DFT results

Sb4Se3STe2 in Pm | DFT (LDA) (remark: doubtful: it includes the strain energy of another functional's geometry) | mixing enthalpy with respect to R-3m Sb2Se2Te and R-3m Sb2S2Te 0.036 meV per atom